Calculated properties

Formula, Space group, Functional, Result
monoclinic LiRhS₄, P2₁/c, r²SCAN, mean on site force constant (Li) 51 N/m; mean on site force constant (Rh) 250 N/m; mean on site force constant (S) 175 N/m
monoclinic Bi(HSeO₃)(SeO₃), Cc, r2SCAN+rVV10, mean on site force constant (Bi) 183 N/m; mean on site force constant (H) 223 N/m; mean on site force constant (Se) 530 N/m; mean on site force constant (O) 249 N/m
pre-perovskite lead titanate, I4/m, r²SCAN, mean on site force constant (Pb) 116 N/m; mean on site force constant (Ti) 396 N/m; mean on site force constant (O) 183 N/m
4H-niobium diselenide, P6̄m2, r2SCAN+rVV10, mean on site force constant (Nb) 197 N/m; mean on site force constant (Se) 142 N/m
orthorhombic AgMnSnS₄, Imma, r²SCAN, mean on site force constant (Ag) 59 N/m; mean on site force constant (Mn) 127 N/m; mean on site force constant (Sn) 164 N/m; mean on site force constant (S) 123 N/m
monoclinic CaNbSi₂O₇, C2, r²SCAN, mean on site force constant (Ca) 141 N/m; mean on site force constant (Nb) 411 N/m; mean on site force constant (Si) 711 N/m; mean on site force constant (O) 307 N/m
trigonal BaGaSb, P3m1, r2SCAN+rVV10, mean on site force constant (Ba) 66 N/m; mean on site force constant (Ga) 82 N/m; mean on site force constant (Sb) 80 N/m
Mg3(BO3)(OH)3, P63/m, r²SCAN, mean on site force constant (Mg) 179 N/m; mean on site force constant (H) 289 N/m; mean on site force constant (B) 602 N/m; mean on site force constant (O) 359 N/m
orthorhombic TbNiGa₂, Cmcm, r²SCAN, mean on site force constant (Tb) 117 N/m; mean on site force constant (Ni) 117 N/m; mean on site force constant (Ga) 109 N/m
triclinic Li₂C₂O₂N₈·4H₂O, P1̄, r2SCAN+rVV10, mean on site force constant (Li) 50 N/m; mean on site force constant (C) 835 N/m; mean on site force constant (O) 476 N/m; mean on site force constant (N) 643 N/m; mean on site force constant (H) 267 N/m
monoclinic potassium tetrafluoroaluminate (KAlF₄), P2₁/m, r²SCAN, mean on site force constant (K) 55 N/m; mean on site force constant (Al) 385 N/m; mean on site force constant (F) 148 N/m
ZnFe(PO4)2, P21/m, r2SCAN+U, mean on site force constant (Zn) 155 N/m; mean on site force constant (Fe) 225 N/m; mean on site force constant (P) 806 N/m; mean on site force constant (O) 311 N/m
CuCdAlS3, Cm, r²SCAN, mean on site force constant (Cu) 59 N/m; mean on site force constant (Cd) 99 N/m; mean on site force constant (Al) 192 N/m; mean on site force constant (S) 155 N/m
Ir2TiAl, I4/mmm, r²SCAN, mean on site force constant (Ir) 198 N/m; mean on site force constant (Ti) 191 N/m; mean on site force constant (Al) 147 N/m
Heusler Cu2ZrAl, Fm-3m, r²SCAN, mean on site force constant (Cu) 74 N/m; mean on site force constant (Zr) 187 N/m; mean on site force constant (Al) 111 N/m
hexagonal Sm₃AgSiS₇, P6₃, r²SCAN, mean on site force constant (Ag) 113 N/m; mean on site force constant (Sm) 109 N/m; mean on site force constant (Si) 305 N/m; mean on site force constant (S) 133 N/m
SrNb2O6, P21/c, r²SCAN, mean on site force constant (Sr) 112 N/m; mean on site force constant (Nb) 501 N/m; mean on site force constant (O) 213 N/m
Ba4LuRe2O12, R-3m, r²SCAN, mean on site force constant (Ba) 85 N/m; mean on site force constant (Lu) 240 N/m; mean on site force constant (Re) 674 N/m; mean on site force constant (O) 173 N/m
rhombohedral Bi₂ZnMnO₆, R3, r2SCAN+U, mean on site force constant (Bi) 168 N/m; mean on site force constant (Zn) 143 N/m; mean on site force constant (Mn) 420 N/m; mean on site force constant (O) 162 N/m
monoclinic Sr₅Ge₂N₆, C2/c, r²SCAN, mean on site force constant (Sr) 108 N/m; mean on site force constant (Ge) 397 N/m; mean on site force constant (N) 179 N/m
CuGaTeS, I212121, r²SCAN, mean on site force constant (Cu) 58 N/m; mean on site force constant (Ga) 141 N/m; mean on site force constant (Te) 147 N/m; mean on site force constant (S) 130 N/m
Ba3ScIrO6, R-3c, r²SCAN, mean on site force constant (Ba) 114 N/m; mean on site force constant (Sc) 249 N/m; mean on site force constant (Ir) 513 N/m; mean on site force constant (O) 155 N/m
Mn2(AsO4)(OH), Pnnm, r2SCAN+U, mean on site force constant (Mn) 149 N/m; mean on site force constant (H) 284 N/m; mean on site force constant (As) 770 N/m; mean on site force constant (O) 272 N/m
rhombohedral BiMg₂MnO₆, R3, r2SCAN+U, mean on site force constant (Bi) 264 N/m; mean on site force constant (Mg) 167 N/m; mean on site force constant (Mn) 377 N/m; mean on site force constant (O) 177 N/m